rev-vdW-DF2 predicts that Mo((CH3)3CN)2(N(CH3)2) adsorbed on Mo(110) has a shortest molybdenum-molybdenum bond from adsorbate to surface of 2.43 angstrom, a shortest adsorbate-to-substrate N–Mo bond distance of 2.10 angstrom, a maximum C-C bond length within the adsorbate of 1.54 angstrom, a longest Mo–N bond in the adsorbed species of 2.17 angstrom and a longest C–N bond in the adsorbed species of 1.50 angstrom.